| compound | symmetry | case | functional | remark | result |
|---|---|---|---|---|---|
| stibnite Sb2S3 | #62 | Mo_i | r²SCAN+rVV10 | the spin is unsure; a lower state may be missing; this charge state isn't settled | Mo local moment for q = +4 (PAW sphere) 1.55 μB; Mo local moment for q = +3 (PAW sphere) 2.21 μB; Mo local moment for q = -1 (PAW sphere) 0.77 μB; Mo local moment for q = -3 (PAW sphere) 0.77 μB; Mo local moment for q = -4 (PAW sphere) 1.44 μB |
| Cu on the Ni site at the coincidence interface between NiAl(110) and Si-terminated 3C-SiC(111) | - | substitution at the most compressed Ni site, coverage one solute per 1.16 nm², 10 and 14 surface cells matched, relative rotation 10.9°, SiC strained 1.4% and -0.6% | DFT-r2SCAN | not checked against measurements; an idealized interface, with no sites tried inside the SiC | solute binding energy relative to a substitutional site in bulk NiAl, negative if bound 0.04 eV |